Calculated properties

According to a mean-field microkinetic model on optB88-vdW//rev-vdW-DF2 (worse than guessing on published processes), thermal ALD of Ru on Ru(0001) from Ru(tmm)(CO)3, then HCOOH (doses: 10 Pa for 2 s then 100 Pa for 10 s, with 5 s purges, tmm: trimethylenemethane) (remark: this model missed its lab check; the model has no sink for the precursor's carbon, so any that stays limits growth; no growth of Ru, with solid C favoured; that may be false, as this functional puts deposition too far uphill) has a net growth per cycle (GPC) of Ru at 200 °C of 0.0054 atoms/nm².